Zn-doped Σ3 (112)[1-10] symmetric tilt grain boundary in bcc Mo, on the Mo site under the strongest compression, 1 solute/0.73 nm² by r²SCAN (remark: this method missed its lab check) -> segregation energy from a substitutional site in bulk Mo (negative if bound) 0.08 eV